Calculations on the gas-phase dissociative electron attachment e⁻ + InMeF → InMe⁻ + F with ωB97M-V//ωB97X-D3(BJ) (remark: not checked against measurements) yield a thermochemical threshold E_th(0 K) of 3.54 eV. With CCSD(T)//ωB97X-D3(BJ), we obtain for the gas-phase electron-impact dissociative ionization MoSF4 + e⁻ → S⁺ + MoF4 + 2e⁻ (remark: not checked against measurements; some of this molecule's thresholds have a large triples correction) a thermochemical threshold E_th(0 K) of 14.12 eV. Calculations on the gas-phase dissociative ionization e⁻ + GeH3Me → GeH2Me⁺ + H + 2 e⁻ with B2GP-PLYP-D3(BJ)//ωB97X-D3(BJ) (remark: not checked against measurements) yield a thermochemical threshold E_th(0 K) of 10.78 eV. Calculations on the gas-phase dissociative ionization e⁻ + AlCl3(AsH3) → AlCl2(AsH3) + Cl⁺ + 2 e⁻ with ωB97M-V//ωB97X-D3(BJ) (remark: not checked against measurements) yield a thermochemical threshold E_th(0 K) of 18.24 eV. Calculations on the gas-phase dissociative ionization e⁻ + PhCF3 → C7H4F3⁺ (SMILES FC(F)(F)c1[c]cccc1) + H + 2 e⁻ (parent molecule: trifluoromethylbenzene) with B2GP-PLYP-D3(BJ)//ωB97X-D3(BJ) (remark: this method's mean absolute error is over its lab check's limit) yield a thermochemical threshold E_th(0 K) of 13.56 eV. Calculations on the gas-phase ion-pair formation e⁻ + EtNH2 → CH2NH2⁺ + CH3⁻ + e⁻ (parent molecule: ethylamine) with ωB97M-V//ωB97X-D3(BJ) (remark: not checked against measurements) yield a thermochemical threshold E_th(0 K) of 9.65 eV. Calculations on the gas-phase ion-pair formation e⁻ + SiCpCl2 → SiCl2⁻ + Cp⁺ + e⁻ with ωB97M-V//ωB97X-D3(BJ) (remark: not checked against measurements) yield a thermochemical threshold E_th(0 K) of 8.35 eV. Calculations on the Hf(NH2) + Cl⁻ channel of DEA to gaseous HfCl(NH2) with ωB97M-V//ωB97X-D3(BJ) (remark: not checked against measurements; the spin-orbit correction may lower a closed shell slightly too much) yield a thermochemical threshold E_th(0 K) of 1.63 eV. Calculations on the gas-phase dissociative ionization e⁻ + MoSF3 → MoF3⁺ + S + 2 e⁻ with r2SCAN-D4//ωB97X-D3(BJ) (remark: not checked against measurements) yield a thermochemical threshold E_th(0 K) of 13.53 eV. Calculations on the gas-phase dissociative ionization e⁻ + MoCpCl(CO)2 → MoCp(CO)2⁺ + Cl + 2 e⁻ with ωB97M-V//ωB97X-D3(BJ) (remark: not checked against measurements; a ground state's spin is unsure) yield a thermochemical threshold E_th(0 K) of 10.74 eV. With B2GP-PLYP-D3(BJ)//ωB97X-D3(BJ), we obtain for the gas-phase ion-pair formation e⁻ + CuCp(PF3) → Cu(PF3)⁺ + Cp⁻ + e⁻ (remark: not checked against measurements) a thermochemical threshold E_th(0 K) of 8.71 eV. With r2SCAN-D4//ωB97X-D3(BJ), we obtain for the gas-phase dissociative electron attachment e⁻ + ZrF(NH2) → Zr(NH2) + F⁻ (remark: not checked against measurements; a ground state's spin is unsure) a thermochemical threshold E_th(0 K) of 3.58 eV.